Within detailed balance with unit sticking on r²SCAN+rVV10//rev-vdW-DF2, AlClI2 on Al-terminated Ni2Al3(10-11) (remark: the same calculation in rev-vdW-DF2 missed its lab check on binding energies) is found to have a log10 of the desorption rate constant in s⁻¹ (200 °C) of -13.4, a log10 of the desorption rate constant in s⁻¹ (300 °C) of -8.1 and a log10 of the desorption rate constant in s⁻¹ (400 °C) of -4.4.